| compound | system | method | remark | result |
|---|---|---|---|---|
| O vacancy near the SiO2/polar-GaN interfaces | 3.0 Å into the amorphous SiO2 from interface 1, the Ga face, (0001), of GaN against SiO2, total charge 0, reaction: Si-Si + H2 → Si-H + H-Si | HISS + transition-state theory with a kT/h prefactor | one path at one site in one model; may include a change elsewhere in the stack; not checked against measurements | log10 of the ZPE-corrected forward rate constant in s⁻¹ at 125 °C -24.0; log10 of the ZPE-corrected forward rate constant in s⁻¹ at 400 °C -8.7; log10 of the ZPE-corrected reverse rate constant in s⁻¹ at 125 °C -24.8; log10 of the ZPE-corrected reverse rate constant in s⁻¹ at 400 °C -9.2 |
| regular Ga–O bond near the interface between amorphous InGa3Zn2O8 and amorphous Al2O3 on top of it | 1.3 Å into the amorphous Al2O3 from interface 1, total charge 0, reaction: among the atoms of Ga-O + H2, a step that breaks H-H and forms O-H and Al-H | r2SCAN + transition-state theory with a kT/h prefactor | one path at one site in one model; a more direct path may be much lower; a higher saddle may be missing; not checked against measurements | log10 of the ZPE-corrected forward rate constant in s⁻¹ at 125 °C -6.2; log10 of the ZPE-corrected forward rate constant in s⁻¹ at 400 °C 1.8; log10 of the ZPE-corrected reverse rate constant in s⁻¹ at 125 °C 6.0; log10 of the ZPE-corrected reverse rate constant in s⁻¹ at 400 °C 9.1 |
| Si2N• center near the Si3N4/Si(001) interface | 0.0 Å into the Si from interface 2, total charge +1, reaction: among the atoms of N-H + H in a bond of the channel, a step that breaks Si-H and Si-H and forms Si-Si and N-H | HSE06 + transition-state theory with a kT/h prefactor | one path at one site in one model; a more direct path may be much lower; the reactants have a lower arrangement; this method missed its lab check | log10 of the ZPE-corrected forward rate constant in s⁻¹ at 125 °C 7.3; log10 of the ZPE-corrected forward rate constant in s⁻¹ at 400 °C 9.8 |
| near-interface Si dangling-bond defect (two Ge neighbors, one Si neighbor) in HfO2/SiO2/strained Si0.75Ge0.25(001) (lattice-matched in plane to Si) | 0.6 Å into the Si0.75Ge0.25 from interface 4, the lower (001) face of Si0.75Ge0.25 against SiO2, total charge -1, reaction: Si-H + H in a bond of the channel → bare Si + H2 | HISS + transition-state theory with a kT/h prefactor | one path at one site in one model; the bonds that change differ from those named; the same calculation in HSE06 missed its lab check | log10 of the ZPE-corrected forward rate constant in s⁻¹ at 125 °C -2.4; log10 of the ZPE-corrected forward rate constant in s⁻¹ at 400 °C 4.1; log10 of the ZPE-corrected reverse rate constant in s⁻¹ at 125 °C 7.3; log10 of the ZPE-corrected reverse rate constant in s⁻¹ at 400 °C 9.8 |
| threefold-coordinated Si with two C and one N neighbours and an unpaired dangling bond, near the nitrided SiO2/4H-SiC(11-20) interface | 0.6 Å into the 4H-SiC from interface 1, total charge 0, reaction: Si-H + HF → Si-F + H2 | r2SCAN+rVV10 + transition-state theory with a kT/h prefactor | one path at one site in one model; not checked against measurements | log10 of the ZPE-corrected forward rate constant in s⁻¹ at 125 °C -0.6; log10 of the ZPE-corrected forward rate constant in s⁻¹ at 400 °C 5.1 |
| near-interfacial V_O in an amorphous SiO2/InGaZnO4 bilayer, both layers amorphous | 6.4 Å into the amorphous InGaZnO4 from interface 1, total charge 0, reaction: the O vacancy + H2 → 2 H on its cations | HSE06 + transition-state theory with a kT/h prefactor | one path at one site in one model; the reactants have a lower arrangement; not checked against measurements | log10 of the ZPE-corrected forward rate constant in s⁻¹ at 125 °C 10.9; log10 of the ZPE-corrected forward rate constant in s⁻¹ at 400 °C 12.0 |
| SiO2 on Si(001) (model 4) | Si dangling bond (backed by three Si, a centre of the Pb family) near the interface, 1.3 Å into the Si from interface 1, total charge 0, reaction: Si• + H2 → Si-H + H | r2SCAN+rVV10 + transition-state theory with a kT/h prefactor | one path at one site in one model; the released atom ends up bonded, not free; the same calculation in HSE06 missed its lab check | log10 of the ZPE-corrected forward rate constant in s⁻¹ at 125 °C 7.8; log10 of the ZPE-corrected forward rate constant in s⁻¹ at 400 °C 10.1; log10 of the ZPE-corrected reverse rate constant in s⁻¹ at 125 °C 9.4; log10 of the ZPE-corrected reverse rate constant in s⁻¹ at 400 °C 11.1 |
| threefold-coordinated Ga with a dangling bond, bonded to two As and one O, near the interface of Al2O3 on the cation-terminated In0.5Ga0.5As(001) surface | 0.5 Å into the In0.5Ga0.5As from interface 2, the lower cation-terminated (001) face of In0.5Ga0.5As against Al2O3, total charge +1, reaction: Ga-H + H on an anion → bare Ga + H2 | HISS + transition-state theory with a kT/h prefactor | one path at one site in one model; not checked against measurements | log10 of the ZPE-corrected forward rate constant in s⁻¹ at 125 °C 0.7; log10 of the ZPE-corrected forward rate constant in s⁻¹ at 400 °C 5.9; log10 of the ZPE-corrected reverse rate constant in s⁻¹ at 125 °C 8.2; log10 of the ZPE-corrected reverse rate constant in s⁻¹ at 400 °C 10.4 |
| V_O near the interface of an amorphous Al2O3 layer on bixbyite In2O3(001) | 1.2 Å into the amorphous Al2O3 from interface 1, total charge +2, reaction: H in the O vacancy + H on a nearby anion → the vacancy + H2 | HISS + transition-state theory with a kT/h prefactor | one path at one site in one model; the reactants have a lower arrangement; not checked against measurements | log10 of the ZPE-corrected forward rate constant in s⁻¹ at 125 °C 4.5; log10 of the ZPE-corrected forward rate constant in s⁻¹ at 400 °C 8.1 |
| regular Hf–O bond near the interface between amorphous InGa3Zn2O8 and amorphous HfO2 on top of it | 3.0 Å into the amorphous HfO2 from interface 1, total charge 0, reaction: Hf-O + H2 → Hf-H + H-O | r2SCAN+rVV10 + transition-state theory with a kT/h prefactor | one path at one site in one model; the reactants have a lower arrangement; not checked against measurements | log10 of the ZPE-corrected forward rate constant in s⁻¹ at 125 °C 8.8; log10 of the ZPE-corrected forward rate constant in s⁻¹ at 400 °C 10.7 |
| an O vacancy near the interface of Hf0.5Zr0.5O2/SiO2 on Si(001) | 0.9 Å into the amorphous SiO2 from interface 2, the first interface of SiO2 with Hf0.5Zr0.5O2, total charge +1, reaction: H in the O vacancy → the vacancy + H on a nearby anion | HISS + transition-state theory with a kT/h prefactor | one path at one site in one model; not checked against measurements | log10 of the ZPE-corrected forward rate constant in s⁻¹ at 125 °C -27.1; log10 of the ZPE-corrected forward rate constant in s⁻¹ at 400 °C -10.5; log10 of the ZPE-corrected reverse rate constant in s⁻¹ at 125 °C 3.0; log10 of the ZPE-corrected reverse rate constant in s⁻¹ at 400 °C 7.3 |
| Si dangling bond back-bonded to two Si and one O near the interface of the HfO2/SiO2/Si(001) stack | 0.6 Å into the Si from interface 1, the upper (001) face of Si against SiO2, total charge 0, reaction: Si-H → H in one of that atom's back bonds | RPBE + transition-state theory with a kT/h prefactor | one path at one site in one model; the same calculation in HSE06 missed its lab check | log10 of the ZPE-corrected forward rate constant in s⁻¹ at 125 °C -12.0; log10 of the ZPE-corrected forward rate constant in s⁻¹ at 400 °C -1.6 |
| O vacancy close to the GaN(0001)/Al2O3 interface | 1.1 Å into the amorphous Al2O3 from interface 1, the Ga face, (0001), of GaN against Al2O3, total charge +1, reaction: H in the O vacancy → the vacancy + H on a nearby anion | HISS + transition-state theory with a kT/h prefactor | one path at one site in one model; not checked against measurements | log10 of the ZPE-corrected forward rate constant in s⁻¹ at 125 °C -13.9; log10 of the ZPE-corrected forward rate constant in s⁻¹ at 400 °C -2.7; log10 of the ZPE-corrected reverse rate constant in s⁻¹ at 125 °C 5.7; log10 of the ZPE-corrected reverse rate constant in s⁻¹ at 400 °C 8.9 |
| a Si dangling bond (backed by three Si) near the interface of HfO2 on Si(001) | 0.6 Å into the Si from interface 1, the upper (001) face of Si against HfO2, total charge 0, reaction: Si• + H2 → Si-H + H | HISS + transition-state theory with a kT/h prefactor | one path at one site in one model; the released atom ends up bonded, not free; the same calculation in HSE06 missed its lab check | log10 of the ZPE-corrected forward rate constant in s⁻¹ at 125 °C 0.9; log10 of the ZPE-corrected forward rate constant in s⁻¹ at 400 °C 6.0; log10 of the ZPE-corrected reverse rate constant in s⁻¹ at 125 °C 5.0; log10 of the ZPE-corrected reverse rate constant in s⁻¹ at 400 °C 8.4 |
| V_O near the orthorhombic HfO2(100)/amorphous SiO2 interface | 0.7 Å into the orthorhombic HfO2 from interface 1, total charge +1, reaction: H in the O vacancy → the vacancy + H on a nearby anion | HSE06 + transition-state theory with a kT/h prefactor | one path at one site in one model; not checked against measurements | log10 of the ZPE-corrected forward rate constant in s⁻¹ at 125 °C -26.7; log10 of the ZPE-corrected forward rate constant in s⁻¹ at 400 °C -10.3; log10 of the ZPE-corrected reverse rate constant in s⁻¹ at 125 °C 9.1; log10 of the ZPE-corrected reverse rate constant in s⁻¹ at 400 °C 10.9 |
| O vacancy near the SiO2/polar-Al0.25Ga0.75N interfaces | 1.0 Å into the amorphous SiO2 from interface 1, the metal face, (0001), of Al0.25Ga0.75N against SiO2, total charge 0, reaction: the O vacancy + H2 → 2 H on its cations | RPBE + transition-state theory with a kT/h prefactor | one path at one site in one model; the reactants have a lower arrangement; not checked against measurements | log10 of the ZPE-corrected forward rate constant in s⁻¹ at 125 °C 8.2; log10 of the ZPE-corrected forward rate constant in s⁻¹ at 400 °C 10.4 |
| near-interface Si dangling bond with one Si–Si and two Si–O back bonds in a stack of SiO2 on Si0.75Ge0.25(110) coherently strained to Si | 1.4 Å into the amorphous SiO2 from interface 1, total charge 0, reaction: Si• + HCl → Si-Cl + H | HSE06 + transition-state theory with a kT/h prefactor | one path at one site in one model; not checked against measurements | log10 of the ZPE-corrected forward rate constant in s⁻¹ at 125 °C 6.5; log10 of the ZPE-corrected forward rate constant in s⁻¹ at 400 °C 9.4; log10 of the ZPE-corrected reverse rate constant in s⁻¹ at 125 °C 3.9; log10 of the ZPE-corrected reverse rate constant in s⁻¹ at 400 °C 7.8 |
| silicon dangling bond back-bonded to three nitrogen atoms near the interface of Si3N4 on polar GaN faces | 5.1 Å into the amorphous Si3N4 from interface 2, the N face, (000-1), of GaN against Si3N4, total charge 0, reaction: Si-H → bare Si + H on a nearby anion | RPBE + transition-state theory with a kT/h prefactor | one path at one site in one model; not checked against measurements | log10 of the ZPE-corrected forward rate constant in s⁻¹ at 125 °C -9.5; log10 of the ZPE-corrected forward rate constant in s⁻¹ at 400 °C -0.1; log10 of the ZPE-corrected reverse rate constant in s⁻¹ at 125 °C 7.1; log10 of the ZPE-corrected reverse rate constant in s⁻¹ at 400 °C 9.7 |
| ordinary bond between two Si atoms near the boundary between SiO2 and Si0.5Ge0.5(001) epitaxially strained to Si | 1.6 Å into the Si0.5Ge0.5 from interface 1, total charge +1, reaction: Si-H-Si → Si-Si + H on a nearby anion | HISS + transition-state theory with a kT/h prefactor | one path at one site in one model; not checked against measurements | log10 of the ZPE-corrected forward rate constant in s⁻¹ at 125 °C -8.4; log10 of the ZPE-corrected forward rate constant in s⁻¹ at 400 °C 0.5 |
| •Si≡Si3 defect near the Al2O3/Si(001) interface | 0.9 Å into the Si from interface 1, the upper (001) face of Si against Al2O3, total charge 0, reaction: Si-H + H2O → Si-OH + H2 | HSE06 + transition-state theory with a kT/h prefactor | one path at one site in one model; a route with other bond changes is lower; an end point may not be fully relaxed; more than one step, with one saddle converged; not checked against measurements | log10 of the ZPE-corrected forward rate constant in s⁻¹ at 125 °C 7.0; log10 of the ZPE-corrected forward rate constant in s⁻¹ at 400 °C 9.6 |
| near-interfacial V_O in an amorphous HfO2/In2O3 bilayer, both layers amorphous | 0.6 Å into the amorphous In2O3 from interface 1, total charge +2, reaction: H in the O vacancy + H on a nearby anion → the vacancy + H2 | r2SCAN + transition-state theory with a kT/h prefactor | one path at one site in one model; the reactants have a lower arrangement; not checked against measurements | log10 of the ZPE-corrected forward rate constant in s⁻¹ at 125 °C 5.7; log10 of the ZPE-corrected forward rate constant in s⁻¹ at 400 °C 8.8 |
| Si4O5N2/Si(001) interface | Si dangling bond (backed by three Si, a model of the Pb1 centre) near the interface, 1.0 Å into the Si from interface 2, total charge 0, reaction: Si-H + H2O → Si-OH + H2 | HISS + transition-state theory with a kT/h prefactor | one path at one site in one model; the bonds that change differ from those named; not checked against measurements | log10 of the ZPE-corrected forward rate constant in s⁻¹ at 125 °C -11.3; log10 of the ZPE-corrected forward rate constant in s⁻¹ at 400 °C -1.2 |
| near-interface regular oxygen atom, a-Al2O3 on a-InGaZn4O7 | 6.7 Å into the amorphous InGaZn4O7 from interface 2, total charge +1, reaction: O-H → H on another O, sought towards the channel's middle | r2SCAN + transition-state theory with a kT/h prefactor | one path at one site in one model; not checked against measurements | log10 of the ZPE-corrected forward rate constant in s⁻¹ at 125 °C 3.4; log10 of the ZPE-corrected forward rate constant in s⁻¹ at 400 °C 7.5 |
| threefold-coordinated Ge atom with one dangling bond and three O neighbours, near the interface between GeO2 and Ge(111) | 5.9 Å into the amorphous GeO2 from interface 2, total charge 0, reaction: Ge• + H2 → Ge-H + H | RPBE + transition-state theory with a kT/h prefactor | one path at one site in one model; not checked against measurements | log10 of the ZPE-corrected forward rate constant in s⁻¹ at 125 °C -4.0; log10 of the ZPE-corrected forward rate constant in s⁻¹ at 400 °C 3.1 |